compound  case  functional  remark  bulk energy difference ΔE (equally strained parent crystal minus unstrained monoclinic P21/c) [meV per cation]
a free-standing (111) film of 5 cation layers cut from non-polar orthorhombic (Pbcn) Hf0.5Zr0.5O2  indexed on a 4.9 × 5.7 × 5.2 Å cell, Hf and Zr in alternate planes, at -1.5% biaxial strain, bare  r2SCAN on r2SCAN+rVV10 geometries  not checked against measurements  128.4